DFT results

[HSE06] Ag3PtMg2O6 (#12) (remark: doubtful: it includes the strain energy of another functional's geometry): heat of formation = -1.09 eV/atom
[PBEsol] Ta2BaSe6 (#12): calculated VBM–CBM gap = 0.64 eV
[PBEsol] Co2NbV3 (#123): density of states within about 0.4 eV of the Fermi energy = 1.394 states/eV per atom, spin polarisation in the vicinity of the Fermi level = 12.34 %, maximum site-projected spin moment = 0.841 μB
[HISS] Co6ScGe6(10-11) surface (#191), 3.8 Å film: density of states within about 0.2 eV of the Fermi energy = 0.376 states/eV per atom
[r2SCAN] CdZn3Se2Te2 (Cm): electron band mass = 0.12 mₑ
[WC] InMg6Ba2 (#12), La atom occupying a Ba lattice site, 1 in 8: density of states within about 0.4 eV of the Fermi energy = 0.646 states/eV per atom
[WC] Ti2NbSiC4(11-20) surface (#156), 8.1 Å film: density of states within about 0.2 eV of the Fermi energy = 0.366 states/eV per atom
[r2SCAN] AlAu2(001) surface (#141), 22.8 Å film: density of states within about 0.2 eV of the Fermi energy = 0.292 states/eV per atom
[HSEsol] D019 GaFe3(10-10) surface (#194), 13.2 Å film: magnetic moment per atom = 2.03 Bohr magnetons per atom
[r2SCAN] Cu3Sr2O5(100) surface (#65), 7.8 Å film: electron work function = 4.28 eV
[HSE06] Y5Zr3N8 (R-3m): density of states within about 0.4 eV of the Fermi energy = 0.185 states/eV per atom
[HSE03] AlCu2Hf (#194): calculated VBM–CBM gap = 0.00 eV
[HISS] BiTaTi2 (#123): density of states within about 0.2 eV of the Fermi energy = 0.660 states/eV per atom, mean Fermi speed = 3.921 10⁵ m/s
[HSE06] In4ZnPd (#123), Tl atom occupying an In lattice site, 1 in 16 (remark: doubtful: it includes the strain energy of another functional's geometry): energy of substitution = 0.45 eV
[HSE06] Mg2CdHgSe4 (P3m1), (11-20) surface, 4.3 Å film: mean distance to the closest neighbouring atom = 2.528 angstrom, film thickness measured between the outermost atomic centers = 2.688 angstrom, shortest interatomic contact = 2.498 angstrom
[rev-vdW-DF2] MoTaS3Te (#6): density of states within about 0.4 eV of the Fermi energy = 0.352 states/eV per atom
[r2SCAN] Al6CuTa (#123): a-axis length = 3.883 angstrom, unit-cell parameter c = 8.080 angstrom
[rVV10] MoZrSeTe3 (#156), neutral vacant Zr site, 24-atom cell: density of states within about 0.4 eV of the Fermi energy = 0.268 states/eV per atom
[r2SCAN] Ca3Cu7MgZn (R3m): heat of formation = -0.11 eV/atom
[HSEsol+SOC] Bi2Sb2S3Te3 (Pm), sheet, 1 layer: calculated VBM–CBM gap = 0.45 eV
[PBEsol+SOC] AuNi, slab model of the (001) surface, about 14 Å thick: electron work function = 5.12 eV
[PET-OMat-S+D3(BJ) (machine-learned potential)] BeCdSn2P4 (I-4): arithmetic mean of the Voigt and Reuss shear moduli = 37.44 GPa, Hill-averaged Young's modulus = 95.12 GPa, elastic modulus C11 = 99.94 GPa, elastic modulus C12 = 52.46 GPa, elastic modulus C13 = 52.70 GPa, elastic modulus C33 = 105.7 GPa
[rMS-RPBEl] Al2FeSc(110) surface (#123), 4.1 Å film: calculated VBM–CBM gap = 0.00 eV
[HSEsol] WPt2Ni2 (C2/m), (001) surface, 8.6 Å film: density of states within about 0.2 eV of the Fermi energy = 0.784 states/eV per atom